Computed values

Formula & Symmetry & Case & Theory & Remark & Result \\
\hline
cobalt gallium germanide Co$_2$GaGe & No. 225 & +0.75% uniaxial strain parallel to [111] & DFT (PBEsol) & - & orbital moment of the most magnetic element 0.026 μ_B; elastic strain energy 0.311 meV atom⁻¹; uniaxial stress σ (positive in tension) 1.138 GPa \\
intermetallic VFeCoGa & No. 216 & +0.8% uniaxial strain parallel to [001] & DFT (PBEsol) & - & orbital moment of the most magnetic element 0.004 μ_B; elastic strain energy 0.160 meV atom⁻¹; uniaxial stress σ (positive in tension) 0.543 GPa \\
MnCo2Sn & Fm-3m & +3% uniaxial strain along [110] & DFT-LDA & - & orbital moment of the most magnetic element 0.029 μ_B; elastic strain energy 8.110 meV atom⁻¹; uniaxial stress σ (positive in tension) 7.137 GPa \\
intermetallic MnCdAl$_2$ & No. 139 & - & DFT (r2SCAN) & not the ground state; doubtful & orbital moment of the most magnetic element 0.008 μ_B \\
cobalt iron silicide Co$_2$FeSi & No. 225 & +3% strain along [111], no Poisson relaxation & DFT (PBEsol) & - & orbital moment of the most magnetic element 0.071 μ_B; elastic strain energy 11.15 meV atom⁻¹; uniaxial stress σ (positive in tension) 10.95 GPa \\
intermetallic Co$_3$Cu & No. 187 & - & DFT (PBEsol) & - & orbital moment of the most magnetic element 0.071 μ_B \\
VMn2Si & P4/mmm & +3% biaxial strain in the (001) plane, other dimensions held & vdW-DF2 & - & orbital moment of the most magnetic element 0.015 μ_B; elastic strain energy 29.44 meV atom⁻¹; mean in-plane stress σ$_∥$ (positive = tensile) 12.51 GPa \\
intermetallic MnRhNiAl & No. 47 & same cell size and shape as MnRhNiGa & DFT-LDA & - & orbital moment of the most magnetic element 0.019 μ_B \\
intermetallic MnFePt$_4$Ga$_2$ & No. 123 & - & DFT-LDA & - & orbital moment of the most magnetic element 0.063 μ_B; isotropic Poisson ratio (VRH) 0.355; polycrystalline longitudinal sound velocity 4.581 km s⁻¹; polycrystalline transverse sound velocity 2.174 km s⁻¹; Debye temperature Θ$_D$ from the average sound velocity 304.1 K \\
full-Heusler Co$_2$FeAl & - & - & WC & - & orbital moment of the most magnetic element 0.062 μ_B \\
intermetallic Mn$_5$In$_2$Al & No. 139 & - & rVV10 & - & orbital moment of the most magnetic element 0.031 μ_B; isotropic Poisson ratio (VRH) 0.287; polycrystalline longitudinal sound velocity 5.190 km s⁻¹; polycrystalline transverse sound velocity 2.837 km s⁻¹; Debye temperature Θ$_D$ from the average sound velocity 385.1 K \\
intermetallic MnPtPd$_2$ & No. 123 & - & DFT-LDA & - & orbital moment of the most magnetic element 0.061 μ_B; isotropic Poisson ratio (VRH) 0.330; polycrystalline longitudinal sound velocity 4.961 km s⁻¹; polycrystalline transverse sound velocity 2.497 km s⁻¹; Debye temperature Θ$_D$ from the average sound velocity 346.8 K \\
FePtNi2 & P4/mmm & - & DFT (PBEsol) & - & orbital moment of the most magnetic element 0.074 μ_B; isotropic Poisson ratio (VRH) 0.301; polycrystalline longitudinal sound velocity 5.420 km s⁻¹; polycrystalline transverse sound velocity 2.893 km s⁻¹; Debye temperature Θ$_D$ from the average sound velocity 420.9 K \\
FeNi2Ag & P4/mmm & - & DFT (PBEsol) & - & orbital moment of the most magnetic element 0.056 μ_B \\
intermetallic Co$_2$PtPd & No. 47 & same cell size and shape as Co$_2$PtCu & DFT (PBEsol) & - & orbital moment of the most magnetic element 0.064 μ_B \\
FeCoPtNi & Pmmm & - & DFT (PBEsol) & - & orbital moment of the most magnetic element 0.062 μ_B \\